Computed values

According to DFT (PBEsol), the (100) face of Co2InSb (P21) (14.8 Å thick) has a work function φ of 4.21 eV.
At the AM05 level, a (001) thin film of N2OZr2 (ca. 8 Å thick, in the ordered crystal's own setting, outermost O sites occupied by Se) shows a work function φ of 4.43 eV.
According to RPBE, a neutral Te vacancy (site 3 of 5) in a sheet of Bi2Sb2SeTe5 (20-atom cell) (remark: doubtful) has a work function φ of 4.24 eV.
At the vdW-DF level, a sheet of Ta2NiSe5 (Cmcm) (1 layer) shows a work function φ of 5.05 eV.
Experiment gives TaN (phase not stated) a work function of 4.3 eV (film, approximate, gate metal). According to DFT (PBEsol), the (11-20) surface of θ-TaN (P-6m2) (5.9 Å film) has a work function φ of 4.44 eV.
At the DFT (r2SCAN) level, the (110) surface of L10 NiFe (P4/mmm) (10.5 Å film) shows a work function φ of 4.58 eV.
According to DFT (PBEsol), the (110) face of BCoFe (Fmmm) (3.6 Å thick) has a work function φ of 4.51 eV.
At the DFT (PBE) level, the (100) face of NbO4Ti (Cmmm) (6.6 Å thick) shows a work function φ of 4.80 eV.
Experimentally, TiO (phase not stated) has a work function of 4.7 eV (photoemission spectroscopy). At the PBE+rVV10L+U level, the (10-10) surface of TiO (P-62m) (7.1 Å film) shows a work function φ of 3.74 eV.
According to rVV10, an isolated sheet of Pb2S3Se3Sn2 (C2/m) (1L nanosheet) has a work function φ of 5.66 eV.
At the optB86b-vdW level, an isolated sheet of HfNbSe4 (P2/m) (thickness of 2 layers) shows a work function φ of 5.18 eV.
At the DFT (PBEsol) level, the V(Mo)^{×} defect (next to 3 S and 3 Te) in a sheet of Mo3S4Te2 (27-atom supercell) (remark: doubtful) shows a work function φ of 4.48 eV.